First-principles data

As2 P2 Sn3 (F-43m) (temperature: 300) was studied in Boltzmann equation in PET-MAD, on a structure that the potential relaxed and DFT didn't, where its proportion of lattice thermal conductivity due to interband phonon tunnelling at 300 K (Boltzmann transport, machine-learned interatomic potential) equals 3.00 %, its 4ph share of the total scattering rate of heat-carrying phonons at 300 K (phonon BTE with an ML potential) equals 11.0 %, its phonon mean free path at which the normalized cumulative κL reaches 0.5 (BTE with an MLFF, T = 300 K) equals 122.7 nm, its BTE-calculated a-axis lattice thermal conductivity κL at T = 300 K using a machine learning potential (MLP) equals 10.06 W/m-K, its BTE-calculated LTC along the b axis at 300 K using a machine-learning force field (MLFF) equals 10.06 W/m-K and its MLIP-based BTE lattice thermal conductivity along c at 300 K equals 10.06 W/m-K.

Al1 O6 Sc1 Te1 (P312) (temperature: 300) was studied in Boltzmann equation in PET-MAD, on a structure that the potential relaxed and DFT didn't, where its proportion of lattice thermal conductivity due to interband phonon tunnelling at 300 K (Boltzmann transport, machine-learned interatomic potential) equals 1.00 %, its 4ph share of the total scattering rate of heat-carrying phonons at 300 K (phonon BTE with an ML potential) equals 2.0 %, its phonon mean free path at which the normalized cumulative κL reaches 0.5 (BTE with an MLFF, T = 300 K) equals 47.6 nm, its BTE-calculated a-axis lattice thermal conductivity κL at T = 300 K using a machine learning potential (MLP) equals 15.14 W/m-K, its BTE-calculated LTC along the b axis at 300 K using a machine-learning force field (MLFF) equals 15.14 W/m-K and its MLIP-based BTE lattice thermal conductivity along c at 300 K equals 11.18 W/m-K.

NiPtS2 (Pmmm) (temperature: 300) was studied in Boltzmann equation in PET-MAD, on a structure that the potential relaxed and DFT didn't, where its proportion of lattice thermal conductivity due to interband phonon tunnelling at 300 K (Boltzmann transport, machine-learned interatomic potential) equals 0.09 %, its 4ph share of the total scattering rate of heat-carrying phonons at 300 K (phonon BTE with an ML potential) equals 8.0 %, its phonon mean free path at which the normalized cumulative κL reaches 0.5 (BTE with an MLFF, T = 300 K) equals 129.8 nm, its BTE-calculated a-axis lattice thermal conductivity κL at T = 300 K using a machine learning potential (MLP) equals 42.48 W/m-K, its BTE-calculated LTC along the b axis at 300 K using a machine-learning force field (MLFF) equals 58.27 W/m-K and its MLIP-based BTE lattice thermal conductivity along c at 300 K equals 33.96 W/m-K.

HfGeO4 (I41/amd) (temperature: 300) was studied in Boltzmann equation in PET-MAD, on a structure that the potential relaxed and DFT didn't, where its proportion of lattice thermal conductivity due to interband phonon tunnelling at 300 K (Boltzmann transport, machine-learned interatomic potential) equals 2.29 %, its 4ph share of the total scattering rate of heat-carrying phonons at 300 K (phonon BTE with an ML potential) equals 3.9 %, its phonon mean free path at which the normalized cumulative κL reaches 0.5 (BTE with an MLFF, T = 300 K) equals 52.6 nm, its BTE-calculated a-axis lattice thermal conductivity κL at T = 300 K using a machine learning potential (MLP) equals 12.61 W/m-K, its BTE-calculated LTC along the b axis at 300 K using a machine-learning force field (MLFF) equals 12.61 W/m-K and its MLIP-based BTE lattice thermal conductivity along c at 300 K equals 16.42 W/m-K.

Mg4 Ni1 O5 (I4/m) (temperature: 300) was studied in Boltzmann equation in PET-OMat, on a structure that the potential relaxed and DFT didn't, where its proportion of lattice thermal conductivity due to interband phonon tunnelling at 300 K (Boltzmann transport, machine-learned interatomic potential) equals 3.62 %, its 4ph share of the total scattering rate of heat-carrying phonons at 300 K (phonon BTE with an ML potential) equals 7.0 %, its phonon mean free path at which the normalized cumulative κL reaches 0.5 (BTE with an MLFF, T = 300 K) equals 75.4 nm, its BTE-calculated a-axis lattice thermal conductivity κL at T = 300 K using a machine learning potential (MLP) equals 19.95 W/m-K, its BTE-calculated LTC along the b axis at 300 K using a machine-learning force field (MLFF) equals 19.95 W/m-K and its MLIP-based BTE lattice thermal conductivity along c at 300 K equals 23.08 W/m-K.

Within Boltzmann equation in PET-MAD, on a structure that the potential relaxed and DFT didn't, CdPo (F-43m) (temperature: 300) is found to have a proportion of lattice thermal conductivity due to interband phonon tunnelling at 300 K (Boltzmann transport, machine-learned interatomic potential) of 1.46 %, a 4ph share of the total scattering rate of heat-carrying phonons at 300 K (phonon BTE with an ML potential) of 46.8 %, a phonon mean free path at which the normalized cumulative κL reaches 0.5 (BTE with an MLFF, T = 300 K) of 268.5 nm, a BTE-calculated a-axis lattice thermal conductivity κL at T = 300 K using a machine learning potential (MLP) of 5.79 W/m-K, a BTE-calculated LTC along the b axis at 300 K using a machine-learning force field (MLFF) of 5.79 W/m-K and a MLIP-based BTE lattice thermal conductivity along c at 300 K of 5.79 W/m-K.

Within Boltzmann equation in PET-MAD, on a structure that the potential relaxed and DFT didn't, RbSrBi (P4/nmm) (temperature: 300) is found to have a proportion of lattice thermal conductivity due to interband phonon tunnelling at 300 K (Boltzmann transport, machine-learned interatomic potential) of 6.46 %, a 4ph share of the total scattering rate of heat-carrying phonons at 300 K (phonon BTE with an ML potential) of 12.7 %, a phonon mean free path at which the normalized cumulative κL reaches 0.5 (BTE with an MLFF, T = 300 K) of 6.1 nm, a BTE-calculated a-axis lattice thermal conductivity κL at T = 300 K using a machine learning potential (MLP) of 0.89 W/m-K, a BTE-calculated LTC along the b axis at 300 K using a machine-learning force field (MLFF) of 0.89 W/m-K and a MLIP-based BTE lattice thermal conductivity along c at 300 K of 0.49 W/m-K.

KLuMg6Se4S4 (P-3m1) (temperature: 300) was studied in Boltzmann equation in PET-MAD, on a structure that the potential relaxed and DFT didn't, where its proportion of lattice thermal conductivity due to interband phonon tunnelling at 300 K (Boltzmann transport, machine-learned interatomic potential) equals 2.00 %, its 4ph share of the total scattering rate of heat-carrying phonons at 300 K (phonon BTE with an ML potential) equals 12.0 %, its phonon mean free path at which the normalized cumulative κL reaches 0.5 (BTE with an MLFF, T = 300 K) equals 28.9 nm, its BTE-calculated a-axis lattice thermal conductivity κL at T = 300 K using a machine learning potential (MLP) equals 10.24 W/m-K, its BTE-calculated LTC along the b axis at 300 K using a machine-learning force field (MLFF) equals 10.24 W/m-K and its MLIP-based BTE lattice thermal conductivity along c at 300 K equals 1.80 W/m-K.

Within Boltzmann equation in PET-OMat, on a structure that the potential relaxed and DFT didn't, Ba1 Co1 O2 (P3121) (temperature: 300) is found to have a proportion of lattice thermal conductivity due to interband phonon tunnelling at 300 K (Boltzmann transport, machine-learned interatomic potential) of 15.00 %, a 4ph share of the total scattering rate of heat-carrying phonons at 300 K (phonon BTE with an ML potential) of 13.0 %, a phonon mean free path at which the normalized cumulative κL reaches 0.5 (BTE with an MLFF, T = 300 K) of 28.4 nm, a BTE-calculated a-axis lattice thermal conductivity κL at T = 300 K using a machine learning potential (MLP) of 1.76 W/m-K, a BTE-calculated LTC along the b axis at 300 K using a machine-learning force field (MLFF) of 1.76 W/m-K and a MLIP-based BTE lattice thermal conductivity along c at 300 K of 2.22 W/m-K.

As2 Be2 Zn1 (P-4m2) (temperature: 300) was studied in Boltzmann equation in PET-MAD, on a structure that the potential relaxed and DFT didn't, where its proportion of lattice thermal conductivity due to interband phonon tunnelling at 300 K (Boltzmann transport, machine-learned interatomic potential) equals 2.57 %, its 4ph share of the total scattering rate of heat-carrying phonons at 300 K (phonon BTE with an ML potential) equals 16.2 %, its phonon mean free path at which the normalized cumulative κL reaches 0.5 (BTE with an MLFF, T = 300 K) equals 17.8 nm, its BTE-calculated a-axis lattice thermal conductivity κL at T = 300 K using a machine learning potential (MLP) equals 7.37 W/m-K, its BTE-calculated LTC along the b axis at 300 K using a machine-learning force field (MLFF) equals 7.37 W/m-K and its MLIP-based BTE lattice thermal conductivity along c at 300 K equals 4.76 W/m-K.

Within Boltzmann equation in PET-MAD, on a structure that the potential relaxed and DFT didn't, B4 C1 P4 Si1 (R3m) (temperature: 300) is found to have a proportion of lattice thermal conductivity due to interband phonon tunnelling at 300 K (Boltzmann transport, machine-learned interatomic potential) of 0.16 %, a 4ph share of the total scattering rate of heat-carrying phonons at 300 K (phonon BTE with an ML potential) of 2.1 %, a phonon mean free path at which the normalized cumulative κL reaches 0.5 (BTE with an MLFF, T = 300 K) of 573.6 nm, a BTE-calculated a-axis lattice thermal conductivity κL at T = 300 K using a machine learning potential (MLP) of 371.32 W/m-K, a BTE-calculated LTC along the b axis at 300 K using a machine-learning force field (MLFF) of 371.32 W/m-K and a MLIP-based BTE lattice thermal conductivity along c at 300 K of 305.08 W/m-K.

Ba1 O4 P1 Tl1 (Pnma) (temperature: 300) was studied in Boltzmann equation in PET-MAD, on a structure that the potential relaxed and DFT didn't, where its proportion of lattice thermal conductivity due to interband phonon tunnelling at 300 K (Boltzmann transport, machine-learned interatomic potential) equals 35.12 %, its 4ph share of the total scattering rate of heat-carrying phonons at 300 K (phonon BTE with an ML potential) equals 13.4 %, its phonon mean free path at which the normalized cumulative κL reaches 0.5 (BTE with an MLFF, T = 300 K) equals 2.8 nm, its BTE-calculated a-axis lattice thermal conductivity κL at T = 300 K using a machine learning potential (MLP) equals 0.75 W/m-K, its BTE-calculated LTC along the b axis at 300 K using a machine-learning force field (MLFF) equals 0.92 W/m-K and its MLIP-based BTE lattice thermal conductivity along c at 300 K equals 0.57 W/m-K.

Within Boltzmann equation in PET-MAD, on a structure that the potential relaxed and DFT didn't, As1 Cd1 P1 (I212121) (temperature: 300) is found to have a proportion of lattice thermal conductivity due to interband phonon tunnelling at 300 K (Boltzmann transport, machine-learned interatomic potential) of 2.00 %, a 4ph share of the total scattering rate of heat-carrying phonons at 300 K (phonon BTE with an ML potential) of 7.0 %, a phonon mean free path at which the normalized cumulative κL reaches 0.5 (BTE with an MLFF, T = 300 K) of 51.1 nm, a BTE-calculated a-axis lattice thermal conductivity κL at T = 300 K using a machine learning potential (MLP) of 2.75 W/m-K, a BTE-calculated LTC along the b axis at 300 K using a machine-learning force field (MLFF) of 3.22 W/m-K and a MLIP-based BTE lattice thermal conductivity along c at 300 K of 4.83 W/m-K.

Within Boltzmann equation in PET-OMat, on a structure that the potential relaxed and DFT didn't, AgPb2Cu2V3O12 (I41/acd) (temperature: 300) is found to have a proportion of lattice thermal conductivity due to interband phonon tunnelling at 300 K (Boltzmann transport, machine-learned interatomic potential) of 68.92 %, a 4ph share of the total scattering rate of heat-carrying phonons at 300 K (phonon BTE with an ML potential) of 9.3 %, a phonon mean free path at which the normalized cumulative κL reaches 0.5 (BTE with an MLFF, T = 300 K) of 4.2 nm, a BTE-calculated a-axis lattice thermal conductivity κL at T = 300 K using a machine learning potential (MLP) of 0.90 W/m-K, a BTE-calculated LTC along the b axis at 300 K using a machine-learning force field (MLFF) of 0.90 W/m-K and a MLIP-based BTE lattice thermal conductivity along c at 300 K of 0.62 W/m-K.

delafossite CuRhO2 (R-3m) (temperature: 300) was studied in Boltzmann equation in PET-MAD, on a structure that the potential relaxed and DFT didn't, where its proportion of lattice thermal conductivity due to interband phonon tunnelling at 300 K (Boltzmann transport, machine-learned interatomic potential) equals 0.25 %, its 4ph share of the total scattering rate of heat-carrying phonons at 300 K (phonon BTE with an ML potential) equals 24.4 %, its phonon mean free path at which the normalized cumulative κL reaches 0.5 (BTE with an MLFF, T = 300 K) equals 53.7 nm, its BTE-calculated a-axis lattice thermal conductivity κL at T = 300 K using a machine learning potential (MLP) equals 45.33 W/m-K, its BTE-calculated LTC along the b axis at 300 K using a machine-learning force field (MLFF) equals 45.33 W/m-K and its MLIP-based BTE lattice thermal conductivity along c at 300 K equals 49.82 W/m-K.

Within Boltzmann equation in PET-OMat, on a structure that the potential relaxed and DFT didn't, As2 Ni1 O6 (P-31m) (temperature: 300) is found to have a proportion of lattice thermal conductivity due to interband phonon tunnelling at 300 K (Boltzmann transport, machine-learned interatomic potential) of 1.78 %, a 4ph share of the total scattering rate of heat-carrying phonons at 300 K (phonon BTE with an ML potential) of 4.9 %, a phonon mean free path at which the normalized cumulative κL reaches 0.5 (BTE with an MLFF, T = 300 K) of 36.7 nm, a BTE-calculated a-axis lattice thermal conductivity κL at T = 300 K using a machine learning potential (MLP) of 18.99 W/m-K, a BTE-calculated LTC along the b axis at 300 K using a machine-learning force field (MLFF) of 18.99 W/m-K and a MLIP-based BTE lattice thermal conductivity along c at 300 K of 11.04 W/m-K.